Computed values

Compound, Space group, System, Method, Remark, Result
Al4CoLa, Pmma, -, r²SCAN, -, K_0 90 GPa
HgMg26Se27, Fm-3m, -, r2SCANh, -, cell volume per atom 20.6 Å³ per atom
CuLi2Ge, F-43m, -, r²SCAN, -, ΔE_f -0.33 eV per atom
AgMg2GaSe4, I-42m, "atoms: as cut, against: ZnSe", DD-RSH-CAM, -, calculated E_g (DD-RSH-CAM) 3.18 eV
Er3Co2Ga9, Immm, (001) surface, r²SCAN, "on (001), O next to Er, H to Er and Ga", kinetic barrier to dissociation of surface-bound H2O with the r2SCAN meta-GGA 0.45 eV; r²SCAN co-adsorption energy of adjacent H2O fragments -1.64 eV; H2O dissociation TS energy (r2SCAN) -0.528 eV
Zr3Tc, Immm, -, r²SCAN, -, Wulff shape elongation 1.03; flatness of the equilibrium crystal shape 1.09; percentage area of the main crystallographic form in the equilibrium habit 21 %; weighted surface energy of the Wulff shape 1.882 J/m^2; formation energy at a particle size of 5 nm 0.064 eV per atom; Wulff crystal sphericity 0.97
NaCs2AsBr6, Fm-3m, (111) facet, "band alignment (HSE06, as a correction to r2SCAN+rVV10)", about 1.0 eV less on a face of like energy, HSE06 driving force for photocatalytic H₂ evolution at pH 7 1.59 eV
L10 ZnPt, -, (101) facet, RPBE, -, DFT-RPBE adsorption energy E_ads of H -0.28 eV; DFT-RPBE adsorption energy E_ads of S -0.90 eV; RPBE adsorption energy difference E_ads(H) − E_ads(S) 0.62 eV